Formula  Symmetry  Case  Functional  Remark  Result
Cs2LiPO4  Cmc21  neutral H interstitial, 32-atom cell  PBEsol+D3(BJ)  doubtful: the cell's symmetry or starting geometry may have kept it from a lower structure  computed widest band gap in the vicinity of the Fermi level 4.086 eV; computed occupied-unoccupied gap 0.000 eV
HfS3TeZr  P2/m, #10  Sc on the Hf site (4-fold site), 1 in 4  r²SCAN+D3(BJ)  -  energy of substitution -0.20 eV